crystal, symmetry, case, method, vacuum work function [eV]
Ni5Si(10-10) surface, "P-62m, No. 189", film 3.7 angstroms in thickness, r²SCAN+rVV10, 4.26
MgScZnIn, F-43m, "(110) surface, 12.0 Å film", GGA-PBEsol, 4.18